Compound; Space group; Functional; Remark; E_f [eV atom⁻¹]
Ga6Te5Se; Cm, No. 8; r²SCAN+D3(BJ); -; -0.5
ordered Sc4CNSe1.5S0.5; C2/m, No. 12; PET-OMAD-S (machine-learned potential); -; -1.6
Ca2MgS3; P-3m1; LDA; doubtful: it includes the strain energy of another functional's geometry; -2.1
Mg2Ir2Al; Immm; optPBE-vdW; -; -0.6
MgZn3Se2Te2; Cm; r2SCAN; -; -0.8
SbSe; C2/m; r²SCAN+rVV10; doubtful: it includes the strain energy of another functional's geometry; -0.2
Ta5Mo3; C2/m; PBEsol; -; -0.1
Y4AuCu2Zn intermetallic; R-3m, No. 166; MS-PBEl; doubtful: it includes the strain energy of another functional's geometry; -0.5
Ti6Ni7 intermetallic; R-3m, No. 166; r2SCAN; -; -0.4
ordered CuSnP1.5Sb0.5; C2, No. 5; HSE06; doubtful: it includes the strain energy of another functional's geometry; 0.0
Ti4Zr2Co5Rh; I4/mmm; r2SCAN; doubtful: it includes the strain energy of another functional's geometry; -0.4
Ba6Mg2In; Fmmm; vdW-DF; doubtful: it includes the strain energy of another functional's geometry; -0.2